DFT results

1. NbWSe4, sheet: GGA-PBEsol electron work function 5.40 eV
2. MoHfS4, two-dimensional crystal, on the lattice of WMoS4: GGA-PBE electron work function 6.00 eV
3. NbSSe, two-dimensional crystal: r²SCAN (remark: doubtful) electron work function 5.75 eV
4. ZrSnSe4, sheet, -2.4% biaxial strain in its plane: RPBE electron work function 5.66 eV